Ni₂ZnSe₄ (space group I4₁/amd, no. 141) by r²SCAN => D(E) averaged from about 0.4 eV below to about 0.4 eV above EF 0.617 states/eV per atom
GdCo3Ga2 (space group P6/mmm), neutral Ga vacancy, 36-atom cell by r²SCAN => D(E) averaged from about 0.4 eV below to about 0.4 eV above EF 0.705 states/eV per atom, spin polarization near the Fermi level -32.86 %, cell spin magnetic moment 62.83 Bohr magnetons, largest single-site spin moment (m_max) 6.901 Bohr magnetons
Al₆PtBa (space group P4/mmm, no. 123) by mTASK => D(E) averaged from about 0.4 eV below to about 0.4 eV above EF 0.248 states/eV per atom
Sn₄AuPd₃Ba₂ (space group P-4m2, no. 115), neutral Au-on-Pd antisite defect (4-fold site), 30-atom supercell by vdW-DF2 => D(E) averaged from about 0.4 eV below to about 0.4 eV above EF 0.540 states/eV per atom
Zn₆Au₃Ca₂ (space group P31m, no. 157), neutral vacancy on the Au sublattice, 33-atom supercell by optB88-vdW => D(E) averaged from about 0.4 eV below to about 0.4 eV above EF 0.424 states/eV per atom
Pd₉ZrSb₂ (space group P4/mmm, no. 123), neutral vacancy on the Pd sublattice (site 1 of 4), 24-atom supercell by LAK => D(E) averaged from about 0.4 eV below to about 0.4 eV above EF 0.459 states/eV per atom
W₁₃Ta₃ (space group Amm2, no. 38), Hf substituting for Ta (next to 2 Ta and 6 W), 1/6 substitution by HISS => D(E) averaged from about 0.4 eV below to about 0.4 eV above EF 0.284 states/eV per atom
Au₉MnTaHf (space group I4/mmm, no. 139) by N12 => D(E) averaged from about 0.4 eV below to about 0.4 eV above EF 1.051 states/eV per atom, spin polarization near the Fermi level -21.11 %, largest single-site spin moment (m_max) 3.977 Bohr magnetons
Sn₂V₂SSe₇ (space group Cm, no. 8), P substituting for Se (site 5 of 7), with 7.14% phosphorus by r²SCAN+D3(BJ) => D(E) averaged from about 0.4 eV below to about 0.4 eV above EF 0.406 states/eV per atom, spin polarization near the Fermi level 44.38 %, cell spin magnetic moment 3.217 Bohr magnetons, largest single-site spin moment (m_max) 1.286 Bohr magnetons
In3Ga3P2Sb4 (space group Cm), neutral P vacancy (site 1 of 2), 36-atom cell by HSEsol => D(E) averaged from about 0.4 eV below to about 0.4 eV above EF 0.194 states/eV per atom
Mn₂La₂CGe₂ (space group C2/m, no. 12), neutral vacancy on the Ge sublattice, 28-atom supercell by r²SCAN+rVV10 => D(E) averaged from about 0.4 eV below to about 0.4 eV above EF 0.685 states/eV per atom, spin polarization near the Fermi level -7.88 %, cell spin magnetic moment 26.75 Bohr magnetons, largest single-site spin moment (m_max) 3.295 Bohr magnetons
Ag₄GeSb₃Te₈ (space group R-3m, no. 166) by r²SCAN => D(E) averaged from about 0.4 eV below to about 0.4 eV above EF 0.263 states/eV per atom
Au₄MgSr₂Ge₃ (space group P-4m2, no. 115) by PBEsol => D(E) averaged from about 0.4 eV below to about 0.4 eV above EF 0.398 states/eV per atom
GaCuSrSi₂ (space group I-4m2, no. 119), neutral vacancy on the Ga sublattice, 25-atom supercell by HSE06 => D(E) averaged from about 0.4 eV below to about 0.4 eV above EF 0.211 states/eV per atom
In₃Zr₅ (space group Cmmm, no. 65), Mg substituting for In (next to 4 In and 8 Zr), with 16.7% magnesium by HSE12 => D(E) averaged from about 0.4 eV below to about 0.4 eV above EF 0.603 states/eV per atom
Zn₂Au₂Ba₃P₄ (space group P-3m1, no. 164) by HSE06 => D(E) averaged from about 0.4 eV below to about 0.4 eV above EF 0.101 states/eV per atom